First-principles data

Task: estimate the PBEsol result for La<sub>3</sub>YTa<sub>2</sub>Nb<sub>2</sub>O<sub>16</sub> (C2).
Answer: mixing energy relative to La<sub>2</sub>TaNbO<sub>8</sub> and Y<sub>2</sub>TaNbO<sub>8</sub> in the C2 structure 8.192 meV/atom and harmonic mean of the directional hole effective masses 2.012 m_0